Calculated properties

GeRu2Si (space group P21), (001) biaxial strain, ε = +0.5% by DFT-PBEsol -> volume 13.6 Å³/atom